transition-state theory on r²SCAN+rVV10 run on non-crystalline Na2Si2O5, reaction Si-O + H2O → Si-OH + H-O of one molecule with one Si-O bond, at one typical 1.63 Å bond of the attacked SiO4 unit, leaving O shared by 2 Si and 1 Na, its other bonds at 117° and 122° to this one (remark: not checked against measurements; a learned potential made the glass; other bonds change too; may be several orders of magnitude too high; the search is unsure in glasses with a metal; the highest of 2 saddles; includes the molecule's move from another atom, where it may react more easily; rough, as the saddle's unstable mode wasn't resolved; a higher saddle may lie on the way; no tunnelling or back reaction) finished: log10 of the rate constant in s⁻¹ (once the molecule is beside the bond, 25 °C) = -23.6
HSE06 at r²SCAN's lattice run on c-Si, substitutional B impurity paired with a substitutional S impurity, q = +1, C3v finished: mean distance from B to 3 Si neighbours (for the defect's B, 64-site cell, one k-point) = 2.050 Å, mean distance from S to 3 Si neighbours (for the defect's S, 64-site cell, one k-point) = 2.332 Å
PBE0-D3(BJ)//ωB97X-D3(BJ) run on gas-phase EI fragmentation pathway Si(SiH3)F + e⁻ → Si(SiH3) + F⁺ + 2e⁻ (remark: not checked against measurements) finished: thermochemical threshold energy at 0 K = 23.20 eV
B2GP-PLYP-D3(BJ)//ωB97X-D3(BJ) run on reaction TiI3(g) → TiI2(g) + I(g) (remark: not checked against measurements) finished: bond dissociation energy at 0 K = 3.04 eV
PBE0-D3(BJ)/SMD//B3LYP-D4 run on aqueous cleavage of the In-O bond of In(OH)2(H2O)-OZn(OH)(H2O)2 (a cluster model of an oxide of In, Ga, Zn or Sn, such as IGZO or ITO) by water, hydrolyzed in pure water, 3 more waters included explicitly (remark: this method missed its lab check; the change with temperature is unreliable; the metal has fewer neighbors than in many solids, so may react far more easily than its film; the metal may hold too few waters; ωB97M-V's barriers on metals are below measured ones; forms with a further bridge, which can be much lower, were left out) finished: log10 of the Eyring rate per bond in s⁻¹ (80 °C, in pure water) = 7.1, log10 of the Eyring rate per bond in s⁻¹ (160 °C, in pure water) = 6.9
RPBE on rescaled r²SCAN geometries run on tetragonal TaP [I4_1md, tetragonal], free-standing wire, 0.98 nm across and running along [100],, 16-atom Ta8P8 repeat unit (remark: not checked against measurements) finished: excess energy over the bulk crystal (0 K) = 0.861 eV/atom, excess energy per nominal surface area (0 K) = 2.12 J/m²
r²SCAN+rVV10 run on freestanding (100)-oriented HfO2 thin film 6 cation layers thick, cut from the ferroelectric orthorhombic Pca2_1 phase, polar axis c, 1×2 cell, bare, doped with 1 La for Hf and 1 interstitial H per 51 Å² cell, dopants in the middle layers (remark: not checked against measurements; the doped film is only metastable) finished: solution energy (taking up hexagonal La2O3 and H2O and giving off monoclinic HfO2) = 0.670 eV per La, magnitude of the change on doping in the vacuum-level step = 0.13 eV
r²SCAN run on an extra Zn atom in hydrogenated amorphous silicon nitride (SiN:H) with 20% H, charge +2, mean over cells' lowest sites (remark: the glass is a bond-switching model; the guest binds to a flaw of the glass in some cells) finished: Bader charge of Zn = 1.17 e, net spin moment = 0 μB